Calculated properties

Formula  Space group  System  Method  Remark  Substitution energy [eV]
La2Rh4ZnGe3  C222  Sn substituting for Ge (4-fold site), 1 in 9  HSE06 hybrid DFT  -  0.17
AlB2-type MoB₂  -  Y_Mo center, 1/8 substitution  DFT-LDA  doubtful: it includes the strain energy of another functional's geometry  -1.33